Computed values

formula	space group	functional	remark	enthalpy of formation [eV/atom]	experimental value
GeIrPtSi	Pmn21	GGA-PBEsol	-	-0.61	-
AgLaO2	R-3m	MACE-MPA-0 (machine-learned potential)	-	-2.36	-
Hf3Mo2N8W3	Pm	PET-OMat-S (machine-learned potential)	-	-0.87	-
IrSn4	Ccce	r²SCAN	doubtful: it includes the strain energy of another functional's geometry	-0.14	-
FeSe	P4/nmm	PET-OMat-S (machine-learned potential)	doubtful: it includes the strain energy of another functional's geometry	-0.27	formation enthalpy = -75.3 kJ/mol (298 K)
Al5Ni3	C2/m	MACE-MPA-0 (machine-learned potential)	-	-0.34	-
CdNb3	Pm-3n	MACE-MPA-0 (machine-learned potential)	-	0.17	-
ordered Mg0.5Zn0.5Se	P3m1	GGA-PBEsol	-	-0.92	-
ordered KSn1.25Si1.75P3	Pm	PET-OMAD-S (machine-learned potential)	-	-0.23	-
AsB6N3P2	P31m	DFT-LDA	-	-0.28	-
ClY	R-3m	DFT-LDA	-	-1.67	-
SSeSn	Imma	GGA-PBEsol	-	-0.39	-